Simulation summary

According to r2SCAN with a full core hole, a random O atom in amorphous mixed oxide of indium, gallium and zinc in the atomic proportions 2:3:1 (without defects) (remark: such values missed their lab check; a learned potential made the glass) has an onset energy E_onset of the O K absorption edge at 0.25 Mb (average of the 4 sites with a first coordination shell of 3 Ga, 1 eV broadening, calibrated against the measured ZnO peak) of 533.11 eV, an onset energy of oxygen K-shell absorption (0.25 Mb crossing, 1 eV spectral broadening, calibrated with the measured ZnO peak, average of the 9 atoms with bonds to 2 In and 1 Ga) of 531.90 eV, an onset energy of oxygen K-shell absorption (0.25 Mb crossing, 1 eV spectral broadening, calibrated with the measured ZnO peak, average of the 3 atoms with bonds to 2 In and 2 Ga) of 532.35 eV, an arithmetic mean of the oxygen K-edge onsets of the 6 sites with bonds to 2 indium, 1 gallium and 1 zinc atoms (defined at 0.25 Mb, 1 eV spectral broadening, energy axis calibrated with the measured ZnO peak) of 531.99 eV, an onset energy of oxygen K-shell absorption (0.25 Mb crossing, 1 eV spectral broadening, calibrated with the measured ZnO peak, average of the 13 atoms with bonds to 1 In and 2 Ga) of 532.33 eV and an arithmetic mean of the oxygen K-edge onsets of the 4 sites with bonds to 1 indium, 2 gallium and 1 zinc atoms (defined at 0.25 Mb, 1 eV spectral broadening, energy axis calibrated with the measured ZnO peak) of 532.61 eV.
According to r2SCAN+rVV10, 2L InTe with GaSe-type layers in antiparallel orientation and AbbA BaaB registry (site order: bottom to top, uppercase = anion) (remark: not checked against measurements) has a calculated band gap of 1.3 eV.
At the r2SCAN+rVV10 level, the reaction N-H* + W(NtBu)2(NMe2)2 → N-W(NtBu)(NHtBu)(NMe2)2* (addition across a double bond) on β-Si3N4(0001) with 6.0 NH2 and 6.0 NH per nm² (1.50 nm² cell) shows a length of the newly formed H–N bond in the product of 1.01 Å and a length of the newly formed W–N bond in the product of 2.06 Å.
According to optB88-vdW on rev-vdW-DF2 geometries, an ordered monolayer of the thiol C6H6S (R-SH → RS* + H*, R = phenyl, H* on a surface anion) on clean MgO(100) (remark: this kind of calculation missed its lab check; at one density or more, protons moved, so the layer isn't quite the equation's product) has a packing density with the lowest energy per molecule among 3.25, 3.79 and 4.55 of 4.55 molecules/nm².
According to r2SCAN ΔSCF, a beryllium-on-gallium substitution paired with an arsenic antisite on the gallium site (BeGa–AsGa) in gallium arsenide (charge +1, atom: As with 4 As at 2.48 to 2.49 Å, part of the defect) (remark: such values missed their lab check; one k-point can split like atoms by about 0.3 eV; less sure, as charge may have moved towards the hole) has a binding-energy shift of the As 3d photoemission peak from its position in the defect-free material of 2.15 eV and a final-state relaxation contribution to the As 3d BE shift from the perfect-lattice value of -0.24 eV.
According to HISS, a nitrogen substitutional paired with a germanium substitutional (NSi–GeSi) in silicon (overall spin moment 1 μB when the defect charge is 0, 0 μB when it is -1) (remark: such values missed their lab check) has a full width at half maximum of the emission band at 0 K for hole capture at charge -1 of 0.19 eV.
According to HSE06 on r2SCAN geometries, a Ga atom (neighbours O at 1.84, 1.89, 1.94, 2.00 and 2.05 Å; nearest metal Ga at 3.04 Å; 2.52 Å from the defect) at interstitial H (charge +1; as a hydroxyl; nearest metals Ga at 2.4 Å, Ga at 2.5 Å, Ga at 3.0 Å, Ga at 3.1 Å and Ga at 3.2 Å) in amorphous-phase Ga2O3 (remark: such values missed their lab check; a learned potential made the glass) has a ⁷¹Ga QCC (C_Q) of -12.4 MHz and an electric-field-gradient (EFG) asymmetry η of 0.78.
At the DFT-PBEsol level, Pca2₁ ZrO2 with 6.25% Lu on cation sites, compensated by vacancies on 1.56% of O sites (biaxially strained (+2%) (001) film, single Zr30Lu2O63 SQS, coherent polarization reversal, O-crossing path through Pbcm (cation planes traversed)) (remark: the same calculation in r2SCAN+rVV10 missed its lab check; real films switch at far lower fields) shows an Ec,int from the path's maximum slope, forward direction of 15.2 MV/cm and a homogeneous-switching coercive field from the path's steepest slope, backward of 14.7 MV/cm.
At the r2SCAN+rVV10//rev-vdW-DF2 level, AlH2(dmap) adsorbed on Al/Cu-terminated η2-CuAl(001) (axes b < c < a) (dmap: 1-dimethylamino-2-propoxide) (remark: the same calculation in rev-vdW-DF2 missed its lab check) shows an adsorption energy ΔE_ads (exothermic negative) of -3.02 eV and a formation energy with Al(s), CH4(g), H2O(g), NH3(g) and H2(g) as reference species of 1.27 eV.
At the harmonic transition-state theory on RPBE//rev-vdW-DF2 level, the reaction Cu(hfac)(cod)* → Cu(cyclo[CCH2CH2CHCHCH2CH2CH])(hfac)* + H* on Al-terminated θ-CuAl2(001) precovered with 3.8 CH3 per nm² (1.83 nm² cell, cod: 1,5-cyclooctadiene, hfac: hexafluoroacetylacetonate) (remark: the surface itself rearranges; the search may have missed a lower arrangement of the layer; the barrier may be too low, as DFT didn't follow the whole path; may be too fast, as any rise to the separated fragments isn't counted) shows a log10 of the reactive sticking coefficient at 300 °C, neglecting site blocking by the layer of -18.0.
At the harmonic transition-state theory on optB88-vdW//rev-vdW-DF2 level, the reaction Ir(C2H4)2(acac)* → Ir(C2H4)(acac)* + C2H4* on Ir(211) precovered with 2.2 B per nm² (1.82 nm² cell, acac: acetylacetonate) (remark: the same calculation in rev-vdW-DF2 missed its lab check on clean surfaces' barriers; DFT didn't follow the whole path; may be too fast, as any rise to the separated fragments isn't counted) shows a common logarithm of the reaction probability per molecule striking the surface from the gas at 300 °C of 0.0.
At the r2SCAN on r2SCAN+rVV10 geometries level, a C atom (in C2H5; bonded to 2 H and C, and to Al of the surface) of the adsorbed product of the step ZnEt2 → ZnEt* + Et* on pristine AlN(10-10) (adsorbed at an areal density of 1.08/nm²) (remark: the product may have lower forms) shows a ground-state Bader charge of C of -0.63 e, a QTAIM charge of C in the presence of the core hole, including the hole's charge of -1.29 e and an adsorbate Bader electron gain in the core-hole state (overstates charge transfer) of 0.20.